DFT results

* Al(CH3CH(CH2)CH3)2(CH2CHCH2) adsorbed on Al/Ni-terminated NiAl(110): rev-vdW-DF2 (remark: some starts fell apart, so it may be short-lived) shortest bond from adsorbate Al to surface Ni 2.46 Å, shortest bond from adsorbate Al to surface Al 2.93 Å, shortest bond from adsorbate C to surface Ni 2.07 Å, longest Al-C bond length within the adsorbate 2.52 Å, longest C-C bond length within the adsorbate 1.54 Å